Calculated properties

AcAs4K2LaLi4 (C2/m), (001)-plane biaxial strain: +1%, cell clamped out of plane by HISS+SOC => calculated VBM–CBM gap 1.6 eV
AuMg2GaO4 (I-42m) by HSE06 => calculated VBM–CBM gap 1.3 eV
antimonselite (antimony selenide), -1% uniaxial deformation along [001] by B3PW91 => calculated VBM–CBM gap 1.9 eV; vs measured: unstrained Sb2Se3 (Pnma): band gap = 1.2 eV (300 K)
MgGa<sub>2</sub>HfO<sub>6</sub> (R3, rhombohedral) by r2SCAN => calculated VBM–CBM gap 4.4 eV